Task: estimate the EAM (force field) result for the (100) surface of Ti4Mo (P21/m) (8.9 Å film) (remark: doubtful).
Answer: surface energy 1.7 J m⁻²

Task: estimate the DFT-LDA result for RuPd3Si3Ge (Pm) (remark: doubtful: it includes the strain energy of another functional's geometry).
Answer: formation energy from the elements -0.6 eV per atom

Q: What does r2SCAN meta-GGA give for a neutral Nb monovacancy in TiNbMo2N4 (P-6m2) (32-atom supercell, elemental reference states) (remark: doubtful: it includes the strain energy of another functional's geometry)?
A: The ΔE_f is 3.7 eV.

Q: What does DFT (PBEsol) give for Mg2AsSb3 (Cmc21)?
A: The V/N is 32 Å³/atom.

Task: estimate the HSE06 hybrid DFT result for a (100)-oriented TiV2N surface (P4/nmm) (film thickness 4.5 Å).
Answer: theoretical bandgap energy 0.0 eV

Task: estimate the HSE06 hybrid DFT result for a (100)-oriented PtTe5 surface (Cmmm) (film thickness 6.2 Å) (remark: doubtful: it includes the strain energy of another functional's geometry).
Answer: surface energy 0.6 J m⁻²

Q: What does r2SCAN+SOC give for a (010)-oriented WSb2S surface (C2/m) (film thickness 6.4 Å)?
A: The WF is 4.3 eV.

Task: estimate the MACE-MPA-0 (machine-learned potential) result for Ni3Ag5Au4In4 (P-43m).
Answer: Γ-point frequency of the computational cell's topmost phonon branch 178.8 cm-1

Task: estimate the DFT (PBEsol) result for Al replacing Si in anticotunnite Mg2Si (substitution level 1/16).
Answer: substitution energy E_sub 0.9 eV

Task: estimate the PET-OMAD-S+D3(BJ) (machine-learned potential) result for AlIn2GaTeSeS2 (Pm).
Answer: V/N 22 Å³/atom

Q: What does r2SCAN meta-GGA give for a neutral As self-interstitial in Na2AgAsS4 (I-4) (calculated in a cell of 32 atoms)?
A: The theoretical width of the largest electronic gap close to E_F is 1.354 eV and the theoretical energy separation between the highest filled and lowest empty states is 0.000 eV.

Q: What does PET-OMAD-S (machine-learned potential) give for a free-standing 2D crystal of NbSeTe (R3m) (1 layer thick) (remark: doubtful: it includes the strain energy of another functional's geometry)?
A: The formation energy from the elements is -0.6 eV per atom.

Task: estimate the DFT (PBEsol) result for Sb substituting for Sn (6-fold site) in CaSn2O4 (Imma) (1 in 8).
Answer: substitution energy E_sub 1.7 eV

Q: What does rVV10 give for a neutral Se monovacancy (next to 1 In) in YInSe3 (P3m1) (35-atom supercell, elemental reference states)?
A: The ΔE_f is 1.8 eV.

Task: estimate the DFT-LDA result for a neutral Sc monovacancy (site 2 of 2) in Sc3GaAl2N6 (P-3m1) (48-atom supercell, elemental reference states) (remark: doubtful: it includes the strain energy of another functional's geometry).
Answer: ΔE_f 9.8 eV

Task: estimate the DFT (PBEsol) result for Cu2ZrTeS2 (C2/m).
Answer: formation energy from the elements -0.8 eV per atom

Task: estimate the r2SCAN meta-GGA result for In3Ga5P4As4 (Cm).
Answer: conduction-band effective mass 0.08 m0

Q: What does r2SCAN meta-GGA give for ordered HfTe0.25Se0.75 (C2)?
A: The V/N is 20 Å³/atom.

Q: What does PBEsol+DMFT give for NiAgCu2 (I4/mmm)?
A: The largest long-lived d-shell local moment in the paramagnetic state is 0.214 μB, the largest instantaneous d-shell moment m_inst is 0.968 μB and the quasi-particle mass in units of the bare band mass is 1.540.

Task: estimate the HISS result for a (010)-oriented MgPdF4 surface (Cmmm) (film thickness 13.3 Å) (remark: doubtful: it includes the strain energy of another functional's geometry).
Answer: surface energy 0.5 J m⁻²

Q: What does MS-B86bl give for the (110) surface of Mg2AuSn (P4/mmm) (6.9 Å film) (remark: doubtful: it includes the strain energy of another functional's geometry)?
A: The surface energy is 0.7 J m⁻².

Task: estimate the DD-RSH-CAM result for F replacing O in H4CrO2Cl2 (C2/m) (substitution level 1/6) (remark: not the ground state; doubtful: the cell's symmetry or starting geometry may have kept it from a lower structure).
Answer: theoretical width of the largest electronic gap close to E_F 2.999 eV and maximum local spin moment 4.455 μB

Q: What does SG4 give for Ir3CuZn4 (I4/mmm)?
A: The density of states within about 0.2 eV of the Fermi energy is 0.401 states/eV per atom.

Q: What does r2SCAN+D3(BJ) give for a free-standing 2D crystal of ordered ReSe0.5Te1.5 (P-1) (2-layer-thick film)?
A: The m_h* (harmonic average over directions) is 1.988 m0.

Task: estimate the DFT (PBEsol) result for a (001)-oriented IrPTe surface (P2_13) (film thickness 9.0 Å).
Answer: electron affinity 4.7 eV

Q: What does HSE06 hybrid DFT give for the (10-11) surface of Mg2Hf2Pt3 (R-3m) (11.7 Å film)?
A: The density of states within about 0.2 eV of the Fermi energy is 0.346 states/eV per atom.

Q: What does SCAN+rVV10 give for the (101) surface of alpha-cristobalite GeO2 (P41212) (12.3 Å film)?
A: The ionization energy is 8.8 eV.

Task: estimate the DFT (PBEsol) result for a (100)-oriented CaCoNiGe2 surface (I-4m2) (film thickness 5.9 Å).
Answer: WF 4.0 eV

Q: What does HSE12s give for a (100)-oriented Rb2SrSn2Se4 surface (C2/m) (film thickness 7.9 Å)?
A: The theoretical minimum direct band gap is 2.053 eV.

Q: What does OFR2 give for MgBi2 (C2/m) (remark: doubtful: it includes the strain energy of another functional's geometry)?
A: The formation energy from the elements is 0.0 eV per atom.

Q: What does HSE03 give for a sheet of 2H-VSe2 (P63/mmc) (3 layers)?
A: The maximum local spin moment is 1.345 μB.

Q: What does r2SCAN meta-GGA give for a (010)-cut slab of FrNa2Bi (about 8 Å thick, orientation given in the ordered crystal's axes, with potassium in place of the outermost sodium)?
A: The electron affinity is 1.6 eV.